With LDA, we obtain for Pb2TcO4 (I4/mmm, No. 139) a density of states within about 0.2 eV of the Fermi level of 0.299 states/eV per atom.
Calculations on CaZnGe (P63/mmc, No. 194) with r2SCAN yield a bulk modulus of 56 GPa.